Crystal & Space group & Functional & Atomic volume [Å^3/atom] \\
\hline
CoCsH3K & Pnnm & r²SCAN & 24.0 \\